DFT results

[r²SCAN] Ca3NiMnO6 (R-3c) (remark: not the ground state): formation energy = -2.62 eV/atom
[AM05] Zn3Au4Ni (P4/mmm, no. 123) (remark: doubtful: it includes the strain energy of another functional's geometry): formation energy = -0.16 eV/atom
[BEEF-vdW] La8P4Se3 (C2/m): formation energy = -1.67 eV/atom
[MACE-MPA-0 (machine-learned potential)] Sn2InAlBa4As2 (Pm, no. 6): formation energy = -0.72 eV/atom